Within spin-polarized r2SCAN+rVV10 on geometries relaxed without spin, a short-circuited W(110)/Hf0.5Zr0.5O2(001)/W(110) capacitor with a polar Pca2_1 film (8 cation planes thick, ordered alloy, bcc W strained to fit the film, abrupt single-domain model, polarization counted from cubic fluorite, with W in place of all the outermost cations and 1 O added for each outermost cation at its top interface) (remark: not checked against measurements) is found to have an energy difference between the two polarisation directions (upward minus downward) of -0.38 J/m^2.

BaTiO3 perovskite with 1 Ba on Ti sites and 1 oxygen vacancy per 8 f.u. (lowest-energy configuration found, zero stress, space group Cm, pseudocubic axes with a ≤ b ≤ c) was studied in LDA (remark: not checked against measurements; its symmetry isn't settled), where its lattice parameter a equals 3.974 Å, its b lattice parameter equals 3.974 Å, its lattice parameter c equals 4.362 Å, its volume per formula unit equals 68.89 Å³, its mean interoctahedral B–X–B bond angle equals 163.5 degrees and its maximum deviation of the cell angles from 90° equals 0.6 degrees.